Calculated properties

ZrNbRh6(0001) surface (No. 194) by RPBE => RPBE E_ads(N2, molecular) -0.33 eV